First-principles data

Y<sub>8</sub>CTe<sub>3</sub>Se<sub>3</sub> (space group R-3m, #166) was studied in HSE06 hybrid DFT, where its calculated VBM–CBM gap equals 0.00 eV.